## aqueous conversion of [CoF4(OH)(H2O)]²⁻ (octahedral, singlet) to [CoF4(OH)]²⁻ (trigonal bipyramidal, quintet), mass-balanced with liquid-phase water
PBE0-D3(BJ)/SMD//B3LYP-D4 with no outer waters results
remark: not checked against measurements
ΔG°(25 °C): -69.9 kJ/mol